adsorbate-free Ru(0001) against model SiOCH (methylated a-SiO2, 2.8 Si-bound CH3 and 1.4 OH per square nanometre), initial uptake of tricarbonyl(trimethylenemethane)ruthenium after the inhibitor bis(dimethylamino)dimethylsilane (100 Pa; a layer with a one-molecule gap in each cell wherever it stays, which leaves SiOCH with none), precursor at 10 Pa by transition-state theory on r2SCAN+rVV10 (no better than guessing on published processes) (remark: this method missed its lab check on sticking probabilities; first steps on ideal surfaces, not a film's selectivity; one patch of a glass that a learned potential made; the slab may have a lower form; this approach missed its lab check on selectivity; uptake on Ru(0001) may be too high; uptake on SiOCH may be too low) → log10(R_Ru(0001)/R_SiOCH) for uptake at 150 °C 11.0